{"formula": "GdCr2Si2", "sg": "I4/mmm", "case": "(100) surface, 5.7 Å film", "xc": "DFT-PBEsol", "remark": "doubtful", "net spin moment [μ_B/atom]": 1.90}
{"formula": "orthorhombic FeCoB", "sg": "Ima2, orthorhombic", "xc": "DFT-r2SCAN", "net spin moment [μ_B/atom]": 1.23}
{"formula": "Li3SmBi2", "sg": "P-3m1", "case": "(10-10) surface, 4.1 Å film", "xc": "PBEsol+SOC", "net spin moment [μ_B/atom]": 0.92}
{"formula": "FePt3Ga", "sg": "C2/c", "case": "(100) surface, 6.5 Å film", "xc": "DFT-r2SCAN", "net spin moment [μ_B/atom]": 0.79}
{"formula": "(11-20) hexagonal MnCo3 surface", "sg": "P-6m2, hexagonal", "case": "3.7 Å slab", "xc": "DFT-r2SCAN", "net spin moment [μ_B/atom]": 2.46}
{"formula": "(10-11) trigonal terbium sesquioxide surface", "sg": "P-3m1, trigonal", "case": "8.3 Å slab", "xc": "DFT-PBEsol", "net spin moment [μ_B/atom]": 2.46}
{"formula": "(11-20) rhombohedral LaFe2Si surface", "sg": "R-3m, rhombohedral", "case": "8.1 Å slab", "xc": "DFT-r2SCAN", "net spin moment [μ_B/atom]": 1.09}
{"formula": "D019 MoCo3", "xc": "DFT-r2SCAN", "net spin moment [μ_B/atom]": 0.37}
{"formula": "(110) orthorhombic V2Cr2GaSe8 surface", "sg": "Imm2, orthorhombic", "case": "5.0 Å slab", "xc": "DFT-HSE06", "net spin moment [μ_B/atom]": 0.69}
{"formula": "monoclinic Mn6CoGe", "sg": "C2/m, monoclinic", "xc": "DFT-PBEsol", "net spin moment [μ_B/atom]": 1.04}
{"formula": "orthorhombic Ag2NiGaF8", "sg": "Cmmm, orthorhombic", "xc": "DFT-PBEsol", "net spin moment [μ_B/atom]": 0.10}
{"formula": "La2CoNiO6", "sg": "R-3", "case": "(11-20) surface, 8.1 Å film", "xc": "DFT-PBEsol", "net spin moment [μ_B/atom]": 0.30}
{"formula": "tetragonal KMnTe2", "sg": "I-4m2, tetragonal", "xc": "DFT-PBEsol", "net spin moment [μ_B/atom]": 1.00}
{"formula": "(110) cubic MgFeRhPt surface", "sg": "F-43m, cubic", "case": "8.6 Å slab", "xc": "DFT-HSE06", "net spin moment [μ_B/atom]": 1.07}
{"formula": "orthorhombic FePdNi2B2", "sg": "Fmm2, orthorhombic", "xc": "DFT (LDA)", "net spin moment [μ_B/atom]": 0.34}
{"formula": "MnPtSe4", "sg": "C2/m", "xc": "TM", "remark": "not the ground state", "net spin moment [μ_B/atom]": 0.50}